Relaxed structures from a DFT study of an adatom of Si on free-standing monolayer MoSi2N4

They can include metastable forms and reference structures, such as a clean host or a free molecule. Learned potentials proposed many of the starting structures, and made any amorphous part.

A slab (Mo36N144Si73, charge +1, net moment 1 μB), relaxed in rev-vdW-DF2:
253
Lattice="17.4158 0 0 -8.7079 15.0825 0 0 0 23" pbc="T T F"
N 1.453 0.838 7.005
N 4.355 0.838 7.011
N 7.257 0.839 7.013
N 10.159 0.839 7.013
N 13.06 0.838 7.007
N 15.964 0.838 7.004
N 0 3.353 7.005
N 2.903 3.352 7.01
N 5.806 3.352 7.013
N 8.708 3.352 7.013
N 11.61 3.352 7.012
N 14.512 3.353 7.007
N -1.452 5.867 7.008
N 1.452 5.866 7.01
N 4.354 5.865 7.012
N 7.257 5.865 7.013
N 10.159 5.865 7.013
N 13.061 5.865 7.013
N -2.903 8.379 7.011
N 0 8.38 7.01
N 2.903 8.379 7.011
N 5.806 8.379 7.012
N 8.708 8.378 7.013
N 11.61 8.379 7.013
N -4.354 10.892 7.01
N -1.452 10.893 7.01
N 1.451 10.893 7.01
N 4.353 10.892 7.01
N 7.256 10.892 7.01
N 10.159 10.892 7.011
N -5.804 13.406 7.007
N -2.902 13.407 7.01
N -0.001 13.407 7.011
N 2.901 13.406 7.008
N 5.804 13.405 7.005
N 8.708 13.405 7.005
Si 0.001 1.677 7.492
Si 2.904 1.677 7.501
Si 5.806 1.677 7.506
Si 8.708 1.677 7.507
Si 11.61 1.677 7.504
Si 14.512 1.677 7.495
Si -1.451 4.192 7.497
Si 1.452 4.191 7.5
Si 4.355 4.19 7.505
Si 7.257 4.19 7.507
Si 10.158 4.19 7.507
Si 13.061 4.19 7.504
Si -2.903 6.704 7.503
Si 0 6.705 7.502
Si 2.903 6.704 7.504
Si 5.806 6.703 7.506
Si 8.708 6.703 7.507
Si 11.61 6.703 7.507
Si -4.354 9.217 7.505
Si -1.452 9.218 7.504
Si 1.451 9.217 7.504
Si 4.354 9.216 7.504
Si 7.257 9.216 7.505
Si 10.159 9.216 7.506
Si -5.805 11.73 7.503
Si -2.903 11.731 7.504
Si -0.001 11.731 7.504
Si 2.902 11.73 7.502
Si 5.805 11.729 7.5
Si 8.708 11.729 7.501
Si -7.255 14.244 7.495
Si -4.353 14.245 7.503
Si -1.451 14.245 7.505
Si 1.45 14.245 7.503
Si 4.352 14.244 7.497
Si 7.256 14.243 7.492
N 0.002 1.678 9.241
N 14.511 1.677 9.245
N -1.452 4.191 9.245
N 1.453 4.189 9.249
N 0 6.703 9.25
N 2.903 11.731 9.25
N 5.807 11.73 9.249
N 8.706 11.73 9.25
N -7.255 14.244 9.244
N 4.352 14.244 9.245
N 7.256 14.242 9.241
N 2.903 1.678 9.25
N 5.805 1.677 9.254
N 8.708 1.677 9.254
N 11.612 1.678 9.253
N 4.355 4.189 9.253
N 7.257 4.19 9.254
N 10.16 4.189 9.255
N 13.06 4.187 9.253
N -2.904 6.703 9.251
N 2.904 6.703 9.252
N 5.806 6.703 9.253
N 8.708 6.703 9.254
N 11.61 6.702 9.254
N -4.355 9.217 9.252
N -1.452 9.217 9.251
N 1.452 9.217 9.251
N 4.355 9.216 9.252
N 7.257 9.217 9.253
N 10.158 9.217 9.253
N -5.806 11.731 9.25
N -2.903 11.731 9.251
N 0 11.731 9.251
N -4.354 14.246 9.25
N -1.452 14.246 9.252
N 1.451 14.246 9.251
Mo 0.001 -0.001 10.48
Mo 2.903 0.001 10.493
Mo 5.805 0.001 10.497
Mo 8.707 0.001 10.497
Mo 11.61 0.001 10.494
Mo -1.451 2.517 10.483
Mo 1.452 2.515 10.494
Mo 4.354 2.514 10.499
Mo 7.257 2.514 10.5
Mo 10.16 2.514 10.5
Mo 13.063 2.513 10.499
Mo -2.904 5.028 10.494
Mo 0.001 5.028 10.493
Mo 2.904 5.028 10.497
Mo 5.806 5.027 10.499
Mo 8.708 5.027 10.5
Mo 11.61 5.027 10.5
Mo -4.355 7.541 10.497
Mo -1.452 7.541 10.496
Mo 1.452 7.541 10.496
Mo 4.354 7.541 10.498
Mo 7.257 7.541 10.499
Mo 10.159 7.541 10.5
Mo -5.806 10.055 10.497
Mo -2.903 10.055 10.496
Mo 0 10.055 10.496
Mo 2.903 10.055 10.496
Mo 5.805 10.054 10.497
Mo 8.707 10.055 10.499
Mo -7.257 12.568 10.493
Mo -4.355 12.569 10.496
Mo -1.452 12.569 10.496
Mo 1.451 12.569 10.496
Mo 4.354 12.568 10.493
Mo 7.256 12.567 10.493
Mo 5.803 15.081 10.483
N -0.016 1.666 11.73
N 2.897 1.673 11.746
N 5.804 1.675 11.745
N 8.708 1.675 11.745
N 11.614 1.673 11.746
N 14.538 1.662 11.74
N -1.452 4.187 11.736
N 1.451 4.19 11.741
N 4.353 4.19 11.745
N 7.257 4.189 11.746
N 10.16 4.189 11.747
N 13.066 4.188 11.746
N -2.903 6.702 11.742
N 0 6.702 11.741
N 2.902 6.703 11.743
N 5.805 6.703 11.745
N 8.708 6.703 11.746
N 11.611 6.703 11.745
N -4.355 9.218 11.743
N -1.452 9.217 11.741
N 1.451 9.217 11.742
N 4.354 9.217 11.743
N 7.256 9.218 11.745
N 10.159 9.218 11.745
N -5.807 11.733 11.741
N -2.904 11.732 11.741
N 0 11.731 11.741
N 2.903 11.732 11.741
N 5.805 11.731 11.741
N 8.708 11.737 11.745
N -7.262 14.248 11.734
N -4.357 14.246 11.741
N -1.452 14.245 11.743
N 1.452 14.245 11.742
N 4.356 14.247 11.736
N 7.257 14.264 11.73
Si 0.046 1.715 13.438
Si 14.468 1.702 13.449
Si 7.245 14.185 13.438
Si 2.916 1.682 13.487
Si 5.808 1.677 13.489
Si 8.705 1.677 13.489
Si 11.598 1.679 13.488
Si -1.451 4.202 13.473
Si 1.462 4.204 13.483
Si 4.358 4.193 13.489
Si 7.257 4.19 13.49
Si 10.155 4.192 13.491
Si 13.053 4.199 13.488
Si -2.904 6.708 13.485
Si 0.001 6.708 13.484
Si 2.905 6.707 13.487
Si 5.806 6.703 13.489
Si 8.707 6.703 13.49
Si 11.608 6.705 13.489
Si -4.354 9.218 13.487
Si -1.452 9.219 13.486
Si 1.45 9.218 13.486
Si 4.352 9.213 13.487
Si 7.256 9.212 13.489
Si 10.16 9.214 13.489
Si -5.804 11.729 13.485
Si -2.903 11.731 13.486
Si -0.002 11.731 13.486
Si 2.899 11.728 13.484
Si 5.799 11.714 13.483
Si 8.71 11.716 13.487
Si -7.249 14.24 13.466
Si -4.351 14.244 13.485
Si -1.452 14.244 13.487
Si 1.446 14.243 13.485
Si 4.344 14.238 13.473
N 1.442 0.838 13.991
N 4.354 0.837 13.989
N 7.256 0.837 13.987
N 10.158 0.836 13.989
N 13.066 0.837 13.992
N 14.516 3.348 13.992
N 0.001 3.359 13.979
N 2.902 3.353 13.988
N 5.805 3.352 13.988
N 8.708 3.351 13.989
N 11.611 3.351 13.991
N -1.452 5.866 13.983
N 1.451 5.87 13.986
N 4.354 5.866 13.987
N 7.256 5.865 13.988
N 10.16 5.866 13.989
N 13.063 5.867 13.989
N -2.903 8.38 13.984
N -0.001 8.38 13.984
N 2.901 8.38 13.985
N 5.804 8.379 13.987
N 8.708 8.379 13.988
N 11.611 8.38 13.987
N -4.355 10.894 13.984
N -1.453 10.894 13.984
N 1.45 10.894 13.984
N 4.35 10.891 13.986
N 7.255 10.893 13.988
N 10.16 10.893 13.989
N -5.81 13.409 13.983
N -2.905 13.407 13.984
N -0.001 13.406 13.985
N 2.902 13.407 13.983
N 5.8 13.402 13.979
N 8.704 13.414 13.991
N 15.977 0.831 14.064
Si 16.244 0.672 15.996

A slab (Mo36N144Si73, net moment 2 μB), relaxed in rev-vdW-DF2:
253
Lattice="17.4158 0 0 -8.7079 15.0825 0 0 0 23" pbc="T T F"
N 1.451 0.838 6.915
N 4.353 0.838 6.913
N 7.256 0.838 6.911
N 10.159 0.838 6.91
N 13.062 0.838 6.911
N 15.965 0.838 6.913
N 0 3.351 6.913
N 2.903 3.351 6.913
N 5.805 3.352 6.91
N 8.708 3.352 6.909
N 11.611 3.352 6.91
N 14.513 3.352 6.911
N -1.451 5.865 6.911
N 1.451 5.865 6.911
N 4.354 5.865 6.911
N 7.256 5.866 6.909
N 10.159 5.866 6.909
N 13.062 5.866 6.91
N -2.903 8.379 6.91
N 0 8.379 6.91
N 2.903 8.379 6.91
N 5.805 8.379 6.91
N 8.708 8.379 6.909
N 11.611 8.379 6.91
N -4.354 10.893 6.911
N -1.452 10.893 6.911
N 1.451 10.893 6.91
N 4.354 10.893 6.91
N 7.257 10.893 6.911
N 10.159 10.893 6.91
N -5.806 13.407 6.913
N -2.903 13.407 6.911
N 0 13.407 6.91
N 2.903 13.407 6.91
N 5.806 13.407 6.911
N 8.708 13.407 6.913
Si 0 1.676 7.415
Si 2.903 1.676 7.415
Si 5.805 1.676 7.412
Si 8.708 1.676 7.411
Si 11.61 1.676 7.411
Si 14.513 1.676 7.413
Si -1.451 4.189 7.412
Si 1.451 4.189 7.413
Si 4.354 4.189 7.412
Si 7.257 4.19 7.41
Si 10.159 4.19 7.41
Si 13.062 4.19 7.411
Si -2.903 6.703 7.411
Si 0 6.703 7.412
Si 2.903 6.703 7.412
Si 5.805 6.703 7.411
Si 8.708 6.703 7.41
Si 11.61 6.703 7.41
Si -4.354 9.217 7.411
Si -1.451 9.217 7.411
Si 1.451 9.217 7.411
Si 4.354 9.217 7.411
Si 7.257 9.217 7.411
Si 10.159 9.217 7.411
Si -5.806 11.731 7.412
Si -2.903 11.731 7.412
Si 0 11.731 7.411
Si 2.903 11.731 7.411
Si 5.805 11.731 7.411
Si 8.708 11.731 7.412
Si -7.257 14.245 7.415
Si -4.354 14.245 7.413
Si -1.451 14.245 7.412
Si 1.451 14.245 7.411
Si 4.354 14.245 7.412
Si 7.257 14.245 7.413
N 0 1.676 9.16
N 2.902 1.676 9.16
N 5.804 1.677 9.156
N 8.708 1.676 9.154
N 11.611 1.676 9.155
N 14.514 1.677 9.156
N -1.452 4.188 9.156
N 1.451 4.188 9.156
N 4.354 4.188 9.156
N 7.257 4.19 9.154
N 10.159 4.19 9.154
N 13.062 4.19 9.155
N -2.903 6.704 9.155
N 0 6.703 9.155
N 2.903 6.703 9.155
N 5.805 6.704 9.154
N 8.708 6.703 9.154
N 11.611 6.703 9.154
N -4.354 9.217 9.154
N -1.451 9.217 9.155
N 1.451 9.217 9.155
N 4.354 9.217 9.155
N 7.257 9.217 9.154
N 10.159 9.217 9.154
N -5.807 11.731 9.156
N -2.903 11.731 9.155
N 0 11.731 9.155
N 2.903 11.731 9.155
N 5.805 11.731 9.155
N 8.709 11.731 9.156
N -7.257 14.245 9.16
N -4.355 14.245 9.156
N -1.451 14.245 9.155
N 1.451 14.245 9.155
N 4.354 14.245 9.155
N 7.257 14.245 9.156
Mo -0.001 0 10.404
Mo 2.903 0 10.404
Mo 5.806 0.001 10.401
Mo 8.708 0 10.4
Mo 11.61 0 10.4
Mo 14.513 0.001 10.401
Mo -1.452 2.514 10.405
Mo 1.451 2.514 10.404
Mo 4.354 2.514 10.404
Mo 7.257 2.514 10.4
Mo 10.159 2.514 10.4
Mo 13.061 2.514 10.401
Mo -2.903 5.028 10.401
Mo -0.001 5.028 10.401
Mo 2.903 5.028 10.401
Mo 5.806 5.028 10.4
Mo 8.708 5.028 10.4
Mo 11.61 5.028 10.4
Mo -4.354 7.541 10.4
Mo -1.452 7.541 10.4
Mo 1.451 7.541 10.401
Mo 4.354 7.541 10.4
Mo 7.257 7.541 10.4
Mo 10.159 7.541 10.4
Mo -5.805 10.054 10.4
Mo -2.903 10.055 10.401
Mo 0 10.055 10.401
Mo 2.903 10.055 10.4
Mo 5.805 10.055 10.4
Mo 8.708 10.054 10.4
Mo -7.257 12.569 10.404
Mo -4.354 12.568 10.401
Mo -1.451 12.569 10.401
Mo 1.451 12.569 10.4
Mo 4.354 12.569 10.401
Mo 7.257 12.568 10.401
N 5.808 1.676 11.647
N 8.708 1.676 11.646
N 11.61 1.676 11.646
N 14.511 1.676 11.647
N -1.453 4.192 11.647
N 1.451 4.191 11.646
N 4.356 4.192 11.646
N 7.257 4.19 11.646
N 10.159 4.19 11.645
N 13.061 4.19 11.646
N -2.903 6.704 11.646
N -0.001 6.704 11.647
N 2.903 6.704 11.646
N 5.806 6.704 11.645
N 8.708 6.703 11.645
N 11.61 6.703 11.645
N -4.354 9.217 11.646
N -1.451 9.217 11.646
N 1.451 9.217 11.646
N 4.354 9.217 11.646
N 7.257 9.217 11.645
N 10.159 9.217 11.646
N -5.804 11.729 11.647
N -2.903 11.731 11.647
N 0 11.731 11.646
N 2.903 11.731 11.646
N 5.805 11.73 11.646
N 8.707 11.729 11.646
N -4.353 14.244 11.646
N -1.451 14.245 11.646
N 1.451 14.245 11.646
N 4.353 14.245 11.646
N 7.255 14.244 11.646
N 0.006 1.672 11.656
N 2.897 1.672 11.655
N -7.257 14.252 11.655
Si -0.025 1.691 13.393
Si 2.928 1.69 13.393
Si 5.812 1.676 13.391
Si 8.709 1.676 13.39
Si 11.609 1.676 13.39
Si 14.506 1.677 13.391
Si -1.455 4.195 13.391
Si 1.451 4.195 13.389
Si 4.357 4.195 13.391
Si 7.258 4.19 13.39
Si 10.159 4.19 13.389
Si 13.061 4.19 13.39
Si -2.904 6.705 13.39
Si 0 6.705 13.391
Si 2.903 6.705 13.391
Si 5.806 6.705 13.39
Si 8.708 6.703 13.389
Si 11.61 6.703 13.389
Si -4.353 9.216 13.39
Si -1.451 9.217 13.39
Si 1.451 9.218 13.39
Si 4.354 9.217 13.39
Si 7.256 9.216 13.39
Si 10.159 9.216 13.39
Si -5.802 11.725 13.391
Si -2.902 11.73 13.391
Si 0 11.731 13.39
Si 2.902 11.731 13.39
Si 5.804 11.73 13.391
Si 8.705 11.725 13.391
Si -7.256 14.216 13.393
Si -4.349 14.242 13.389
Si -1.45 14.244 13.391
Si 1.451 14.245 13.39
Si 4.352 14.244 13.391
Si 7.252 14.243 13.388
N 1.451 0.838 13.926
N 4.362 0.835 13.887
N 7.26 0.837 13.891
N 10.159 0.838 13.89
N 13.058 0.838 13.891
N 15.956 0.836 13.887
N -0.003 3.36 13.887
N 2.904 3.36 13.887
N 5.807 3.353 13.889
N 8.709 3.352 13.89
N 11.61 3.352 13.89
N 14.512 3.352 13.89
N -1.453 5.869 13.892
N 1.451 5.868 13.891
N 4.355 5.869 13.891
N 7.257 5.866 13.89
N 10.159 5.866 13.89
N 13.061 5.866 13.89
N -2.902 8.38 13.89
N 0 8.38 13.89
N 2.902 8.38 13.89
N 5.805 8.379 13.89
N 8.708 8.379 13.89
N 11.611 8.379 13.89
N -4.352 10.891 13.891
N -1.451 10.893 13.891
N 1.451 10.893 13.89
N 4.353 10.893 13.89
N 7.255 10.89 13.891
N 10.159 10.892 13.89
N -5.799 13.401 13.887
N -2.9 13.405 13.891
N 0.001 13.406 13.89
N 2.902 13.406 13.89
N 5.803 13.405 13.891
N 8.702 13.401 13.887
Si 1.451 0.838 16.091

A slab (Mo36N144Si73, charge -1, net moment 1 μB), relaxed in rev-vdW-DF2:
253
Lattice="17.4158 0 0 -8.7079 15.0825 0 0 0 23" pbc="T T F"
N 1.456 0.835 6.842
N 15.96 0.835 6.841
N 0 3.357 6.841
N 4.355 0.837 6.858
N 7.256 0.838 6.86
N 10.158 0.838 6.86
N 13.06 0.837 6.858
N 2.902 3.352 6.861
N 5.804 3.352 6.862
N 8.707 3.352 6.861
N 11.61 3.352 6.86
N 14.513 3.352 6.859
N -1.452 5.867 6.858
N 1.451 5.867 6.859
N 4.353 5.865 6.863
N 7.256 5.866 6.862
N 10.158 5.866 6.861
N 13.061 5.866 6.86
N -2.903 8.38 6.86
N 0 8.38 6.86
N 2.903 8.379 6.862
N 5.805 8.379 6.863
N 8.707 8.38 6.862
N 11.61 8.38 6.861
N -4.354 10.893 6.86
N -1.451 10.893 6.86
N 1.451 10.893 6.86
N 4.354 10.893 6.862
N 7.257 10.894 6.863
N 10.158 10.894 6.862
N -5.804 13.406 6.858
N -2.902 13.406 6.859
N 0 13.407 6.86
N 2.902 13.406 6.86
N 5.804 13.406 6.859
N 8.708 13.407 6.861
Si 0 1.676 7.337
Si 2.9 1.675 7.37
Si 5.803 1.675 7.369
Si 8.707 1.676 7.368
Si 11.612 1.675 7.367
Si 14.515 1.675 7.369
Si -1.45 4.189 7.369
Si 1.449 4.189 7.371
Si 4.351 4.188 7.372
Si 7.255 4.189 7.369
Si 10.159 4.189 7.368
Si 13.064 4.189 7.368
Si -2.902 6.703 7.367
Si 0 6.702 7.368
Si 2.901 6.702 7.371
Si 5.804 6.703 7.37
Si 8.707 6.704 7.369
Si 11.611 6.703 7.368
Si -4.354 9.218 7.368
Si -1.451 9.217 7.367
Si 1.451 9.217 7.368
Si 4.353 9.217 7.37
Si 7.256 9.219 7.37
Si 10.159 9.219 7.369
Si -5.806 11.733 7.369
Si -2.903 11.731 7.367
Si 0 11.731 7.367
Si 2.903 11.731 7.369
Si 5.805 11.733 7.371
Si 8.708 11.734 7.372
Si -7.257 14.247 7.37
Si -4.355 14.245 7.367
Si -1.452 14.245 7.367
Si 1.452 14.245 7.367
Si 4.355 14.245 7.368
Si 7.256 14.247 7.371
N 0 1.676 9.067
N 2.901 1.672 9.107
N 5.804 1.676 9.109
N 8.707 1.675 9.108
N 11.611 1.676 9.107
N 14.515 1.672 9.106
N -1.447 4.19 9.106
N 1.446 4.189 9.108
N 4.351 4.188 9.112
N 7.255 4.19 9.11
N 10.159 4.19 9.109
N 13.062 4.189 9.108
N -2.902 6.703 9.107
N 0 6.704 9.108
N 2.901 6.701 9.111
N 5.804 6.703 9.111
N 8.707 6.704 9.11
N 11.61 6.703 9.109
N -4.354 9.218 9.108
N -1.451 9.218 9.108
N 1.451 9.217 9.109
N 4.353 9.217 9.111
N 7.256 9.219 9.111
N 10.158 9.219 9.11
N -5.806 11.732 9.109
N -2.902 11.731 9.108
N 0 11.731 9.108
N 2.902 11.731 9.109
N 5.806 11.734 9.111
N 8.708 11.734 9.112
N -7.254 14.248 9.107
N -4.352 14.243 9.107
N -1.451 14.244 9.108
N 1.451 14.244 9.108
N 4.353 14.244 9.108
N 7.254 14.25 9.108
Mo 0 0.032 10.347
Mo -1.425 2.498 10.346
Mo 1.423 2.498 10.347
Mo 2.903 0 10.353
Mo 5.806 0 10.354
Mo 8.708 0 10.354
Mo 11.611 0 10.354
Mo 14.514 0.002 10.355
Mo 4.349 2.512 10.357
Mo 7.256 2.513 10.354
Mo 10.16 2.513 10.353
Mo 13.066 2.513 10.353
Mo -2.9 5.024 10.353
Mo -0.001 5.026 10.355
Mo 2.897 5.023 10.359
Mo 5.802 5.026 10.357
Mo 8.707 5.028 10.355
Mo 11.612 5.027 10.354
Mo -4.353 7.541 10.353
Mo -1.451 7.541 10.354
Mo 1.45 7.54 10.355
Mo 4.352 7.54 10.356
Mo 7.255 7.542 10.356
Mo 10.159 7.542 10.355
Mo -5.805 10.056 10.354
Mo -2.902 10.055 10.354
Mo 0 10.055 10.355
Mo 2.902 10.055 10.356
Mo 5.805 10.058 10.356
Mo 8.707 10.058 10.357
Mo -7.258 12.574 10.357
Mo -4.354 12.569 10.354
Mo -1.451 12.569 10.355
Mo 1.451 12.569 10.355
Mo 4.354 12.57 10.355
Mo 7.258 12.576 10.359
N 0.002 1.675 11.538
N 2.883 1.666 11.604
N 5.807 1.675 11.6
N 8.709 1.676 11.599
N 11.61 1.677 11.598
N 14.527 1.673 11.601
N -1.442 4.179 11.601
N 1.434 4.176 11.609
N 4.35 4.187 11.603
N 7.256 4.189 11.601
N 10.159 4.189 11.599
N 13.064 4.188 11.599
N -2.904 6.703 11.598
N -0.001 6.705 11.6
N 2.901 6.702 11.601
N 5.803 6.703 11.602
N 8.707 6.704 11.601
N 11.611 6.703 11.599
N -4.354 9.216 11.599
N -1.451 9.217 11.6
N 1.451 9.217 11.601
N 4.353 9.218 11.601
N 7.256 9.219 11.602
N 10.159 9.218 11.601
N -5.804 11.73 11.6
N -2.902 11.73 11.6
N 0 11.731 11.601
N 2.902 11.731 11.601
N 5.805 11.733 11.601
N 8.708 11.736 11.603
N -4.352 14.243 11.599
N -1.45 14.244 11.6
N 1.451 14.245 11.6
N 4.352 14.245 11.6
N -7.258 14.266 11.604
N 7.26 14.267 11.609
Si 2.905 1.677 13.332
Si 5.808 1.675 13.342
Si 8.711 1.675 13.342
Si 11.616 1.675 13.339
Si 14.534 1.678 13.336
Si -1.442 4.171 13.336
Si 1.427 4.161 13.348
Si 4.346 4.186 13.345
Si 7.254 4.189 13.343
Si 10.161 4.189 13.341
Si 13.067 4.187 13.342
Si -2.899 6.699 13.339
Si -0.001 6.694 13.344
Si 2.895 6.696 13.343
Si 5.802 6.702 13.344
Si 8.707 6.704 13.343
Si 11.612 6.702 13.341
Si -4.352 9.215 13.342
Si -1.45 9.214 13.343
Si 1.451 9.214 13.344
Si 4.353 9.218 13.344
Si 7.256 9.221 13.344
Si 10.159 9.219 13.343
Si -5.803 11.729 13.342
Si -2.901 11.73 13.343
Si 0.002 11.73 13.343
Si 2.905 11.733 13.344
Si 5.808 11.741 13.343
Si 8.707 11.74 13.345
Si -7.257 14.242 13.332
Si -4.354 14.245 13.342
Si -1.45 14.244 13.343
Si 1.455 14.245 13.343
Si 4.361 14.25 13.344
Si 7.269 14.28 13.348
N 4.363 0.839 13.841
N 7.261 0.837 13.848
N 10.161 0.839 13.847
N 13.063 0.843 13.839
N 2.898 3.346 13.848
N 5.804 3.352 13.847
N 8.708 3.352 13.847
N 11.611 3.352 13.846
N -1.455 5.862 13.839
N 1.45 5.857 13.843
N 4.352 5.864 13.849
N 7.256 5.866 13.848
N 10.159 5.866 13.847
N 13.061 5.865 13.846
N -2.902 8.377 13.847
N 0 8.376 13.848
N 2.902 8.377 13.848
N 5.805 8.379 13.849
N 8.707 8.38 13.848
N 11.61 8.379 13.847
N -4.351 10.889 13.848
N -1.45 10.891 13.848
N 1.453 10.892 13.848
N 4.356 10.894 13.848
N 7.257 10.896 13.849
N 10.159 10.894 13.847
N -5.801 13.399 13.841
N -2.9 13.405 13.847
N 0.002 13.406 13.848
N 2.906 13.408 13.848
N 5.812 13.412 13.843
N 8.71 13.414 13.848
N 15.931 0.838 13.932
N -0.017 3.381 13.932
N 14.513 3.352 13.851
N 1.516 0.801 13.962
Si -0.036 1.697 14.486
Si 1.328 0.911 16.159
